Computed values

1. LiBe2InTe4 [I-42m, No. 121], wavelength: 470, thickness: 400, diameter: 20, bias: 0.8, gap: HSE06, bands: semilocal: AMSET (on r2SCAN's bands) μe in the photodiode 104.8 cm²/(V s), hole mobility in the photodiode 113.1 cm²/(V s)
2. CaP4 [P2_1/c, No. 14], wavelength: 630, thickness: 600, diameter: 10, bias: 0.5, gap: HSE06, bands: semilocal: AMSET (on r2SCAN's bands) μe in the photodiode 28.1 cm²/(V s), hole mobility in the photodiode 44.1 cm²/(V s)